Q: What does r2SCAN give for a (0 0 1)-oriented surface of Ni₇FeN (P1, triclinic)?
A: The specific surface energy is 1.9 J/m2.

Q: What does r2SCAN give for a (2 1 0)-oriented surface of ordered Mg₀.₇₅Zn₀.₂₅S (Pmn2₁, orthorhombic)?
A: The specific surface energy is 0.6 J/m2.

Task: estimate the r2SCAN result for a (10-14)-oriented surface of TiCuS₂ (R3m, rhombohedral).
Answer: specific surface energy 0.5 J/m2

Q: What does r2SCAN+rVV10 give for a (2 0 1)-oriented surface of In₂SbSe₂ (C2/m, monoclinic)?
A: The specific surface energy is 0.5 J/m2.